First-principles data

crystal; space group; theory; calculated absorption onset energy minus bandgap [eV]; lowest photon energy with direct absorption coefficient α_dir ≥ 10 μm⁻¹ [eV]; direct-transition absorption coefficient α(589 nm) [per μm]; limiting efficiency of a 0.5-micrometre-thick solar cell based on the direct absorption spectrum [%]
YCoH4; #63; r2SCAN shifted to the HSE06 gap; 0.91; 2.58; 1.6; 10.7
Na2ScInS4; #10; r2SCAN shifted to the HSE06 gap; 0.47; 3.29; 0.00; 5.7
ZnPaBr6; #12; r2SCAN+rVV10 shifted to the HSE06 gap; 1.69; 5.30; 0.00; 1.3
chromium(IV) fluoride; #14; r2SCAN+U+rVV10 shifted to the HSE06 gap; 0.16; 4.54; 0.00; 4.8
Rb3Li2AuF9; #164; r2SCAN shifted to the HSE06 gap; 0.04; 2.59; 1.7; 11.7
Ca2SiTe4; Pnma; r2SCAN+rVV10 shifted to the HSE06 gap; 0.48; 2.99; 0.00; 9.1
AuGaSe2; #121; r2SCAN+rVV10 shifted to the HSE06 gap; 0.54; 3.00; 0.00; 10.4
ruthenium(IV) bromide; #65; r2SCAN+rVV10 shifted to the HSE06 gap; 0.11; 1.70; 38; 28.0
ScGaAl2S6; #15; r2SCAN shifted to the HSE06 gap; 0.46; 3.35; 0.00; 8.8
LiPb2BiO4; Pmmn; r2SCAN+rVV10 shifted to the HSE06 gap; 0.33; 3.82; 0.00; 4.4
Cu3AsS3; #15; r2SCAN shifted to the HSE06 gap; 0.40; 2.48; 0.00; 14.9
TlZrS2Cl; P21/m; r2SCAN+rVV10 shifted to the HSE06 gap; 0.38; 2.80; 0.47; 16.9